Sn (space group Pm-3m), started as R-3m
functional: LDA
density of states within about 0.4 eV of the Fermi level: 0.537 states/eV per atom

W2MoN3 (space group R32), R32 order with 58% unlike pairs
functional: LDA
density of states within about 0.4 eV of the Fermi level: 0.517 states/eV per atom
energy relative to the R32 order with 67% unlike pairs: -0.490 meV/atom

Ru₂Hg₂O₇ pyrochlore
functional: GGA-PBEsol
density of states within about 0.4 eV of the Fermi level: 0.677 states/eV per atom

TaVO₄ (space group P2₁/c)
functional: GGA-PBE
density of states within about 0.4 eV of the Fermi level: 0.335 states/eV per atom
spin polarisation near the Fermi level: 96.85 %
largest spin moment on one atom: 1.438 μB